DFT results

The reaction SiH3CH3(g) → SiH3* + CH3* (dissociative adsorption) at two top atoms that surface each other across a trough (bare Si and bare Si) on otherwise H-covered Si(110) (1.25 nm² cell) was studied in r²SCAN+rVV10 (remark: not checked against measurements), where its adsorption energy before reaction (negative if bound) equals -0.23 eV and its reaction energy (from the separated reactants to the product) equals -2.21 eV. Within r²SCAN+rVV10, the etch step (*O)3Si(OH) + HF(g) → (*O)2SiF(OH) + *OH (HF breaking the Si-O back bond, with a neighbouring group of the surface as the proton's relay) on amorphous SiO2 with 1.4 free OH per nm² (at the Si that starts bonded to O at 1.62, O at 1.63, O at 1.65 and O at 1.66 Å, whose 1.63 Å bond breaks, 1.45 nm² cell) (remark: not checked against measurements; one patch of a glass that a learned potential made; one site of one small amorphous model; the surface is metastable, as it has a lower form) is found to have an adsorption energy before reaction (negative if bound) of -0.46 eV.